formula	symmetry	case	functional	remark	result	expt.
Cr₂As	No. 225	-	MGGAC	not the ground state	density of states N(E) averaged over approximately EF ± 0.4 eV 0.567 states/eV per atom; spin polarisation near the Fermi level -46.89 %; maximum spin magnetic moment on a single atom 3.223 Bohr magnetons	Cr2As (P4/nmm): ordered moment = 1.2 μB (for Cr, 77 K, Cr II site)
YSiGe	No. 191	4 + 4 superlattice	r2SCAN	-	density of states N(E) averaged over approximately EF ± 0.4 eV 0.488 states/eV per atom	-
AgLaPdPtAl2	P2/c	2 + 2 superlattice	HSE06	-	density of states N(E) averaged over approximately EF ± 0.4 eV 0.439 states/eV per atom	-
LuGe	Cmcm	-	HSEsol+SOC	-	density of states N(E) averaged over approximately EF ± 0.4 eV 0.347 states/eV per atom	-
CaMnSbH	P4/nmm	-	SCAN+rVV10	not the ground state	density of states N(E) averaged over approximately EF ± 0.4 eV 0.457 states/eV per atom; spin polarisation near the Fermi level -13.31 %; maximum spin magnetic moment on a single atom 3.432 Bohr magnetons	-
ZnIr₂La₂	No. 71	-	TASK	-	density of states N(E) averaged over approximately EF ± 0.4 eV 0.530 states/eV per atom	-
rutile NbO2	P42/mnm	-	LDA	-	density of states N(E) averaged over approximately EF ± 0.4 eV 0.466 states/eV per atom	-
AgYMg₂	No. 216	-	WC	-	density of states N(E) averaged over approximately EF ± 0.4 eV 0.629 states/eV per atom	-